At the TASK level, an O vacancy near the interface of amorphous SiO2 on amorphous InGaZnO4 (5.6 Å into the amorphous SiO2 from interface 2, at a site bonded to 2 Si) (remark: one site in one model; one charge is only metastable; the same calculation in HSE06 missed its lab check) shows a transition level above valence band of amorphous InGaZnO4 (+1/0) of -0.02 eV.
At the TASK level, an O vacancy with 2 N in place of 2 O beside it near the interface of amorphous Al2O3 on amorphous InGaZnO4 (1.5 Å into the amorphous InGaZnO4 from interface 1) (remark: one site in one model; a metastable level in HSE06; the glass itself may hold the carrier; the same calculation in HSE06 missed its lab check) shows a transition level above valence band of amorphous InGaZnO4 (+2/+1) of 2.01 eV and a transition level above valence band of amorphous InGaZnO4 (+1/0) of 0.81 eV.